DFT results

1. ordered Mg0.125Zn0.875Se (No. 216), interstitial Pd atom, alloy with an ordered atomic arrangement: DD-RSH-CAM (remark: a lower state may be missing; a further charge may be stable; this method missed its lab check) lowest stable charge 0.00 e
2. BiSbTe3 (No. 10), Pd substituting for Bi, alloy with an ordered atomic arrangement: HSE06 hybrid DFT (remark: a charge may not be stable; a further charge may be stable; this method missed its lab check) lowest stable charge -3 e
3. zircon-type ZrSiO4, Ge substituting for Zr: HSE06 hybrid DFT lowest stable charge -2 e
4. magnesium aluminate spinel, Sr substituting for Mg: HSE06 hybrid DFT lowest stable charge 0.00 e
5. inverse spinel zinc orthostannate (No. 91), interstitial F atom: HSE06 hybrid DFT (remark: a lower state may be missing; this method missed its lab check) lowest stable charge -1 e
6. stibnite Sb2S3 (Pnma), interstitial As: r2SCAN+rVV10 with HSE06 band edges (remark: a lower state may be missing) lowest stable charge -3 e
7. trigonal Te (P3121), interstitial Al: r2SCAN+rVV10 with HSE06 band edges (remark: a lower state may be missing; a further charge may be stable; this method missed its lab check) lowest stable charge -1 e
8. tetragonal PTO, Rh substituting for Pb: r2SCAN with HSE06 band edges lowest stable charge -1 e
9. ordered Ga0.75Al0.25P (No. 215), interstitial C atom, alloy with an ordered atomic arrangement: r2SCAN with HSE06 band edges (remark: a lower state may be missing) lowest stable charge -1 e
10. ordered Mg0.75Cd0.25Te (No. 215), Y substituting for Mg, alloy with an ordered atomic arrangement: r2SCAN+rVV10 with HSE06 band edges (remark: a further charge may be stable; this method missed its lab check) lowest stable charge -1 e
11. monoclinic zirconium dioxide, interstitial C atom: HSE06 hybrid DFT (remark: a lower state may be missing; a further charge may be stable; this method missed its lab check) lowest stable charge -2 e
12. tetragonal magnesium fluoride, Au substituting for Mg: DD-RSH-CAM (remark: a further charge may be stable; this method missed its lab check) lowest stable charge -3 e
13. 2H-molybdenum disulphide (No. 194), F substituting for S: HSE06 hybrid DFT (remark: this method missed its lab check) lowest stable charge 0.00 e
14. rhombohedral bismuth telluride (No. 166), Ni substituting for Bi: r2SCAN+rVV10 with HSE06 band edges (remark: this method missed its lab check) lowest stable charge -1 e
15. ordered In0.25Al0.75P (No. 215), interstitial Ni atom, alloy with an ordered atomic arrangement: r2SCAN with HSE06 band edges (remark: a lower state may be missing) lowest stable charge 0.00 e
16. ordered Mg0.5Zn0.5Se (No. 115), interstitial Cl atom, alloy with an ordered atomic arrangement: HSE06 hybrid DFT (remark: a lower state may be missing; a further charge may be stable; this method missed its lab check) lowest stable charge -1 e